formula, symmetry, method, remark, energy of mixing from CsPbI3 and CsSnI3 in the Pnma structure [meV/atom]
monoclinic Cs4SnPb3I12, Pm, PBE0, doubtful: it includes the strain energy of another functional's geometry, 0.157
Cs4Sn3PbI12, Pm, revPBE, doubtful: it includes the strain energy of another functional's geometry, 0.104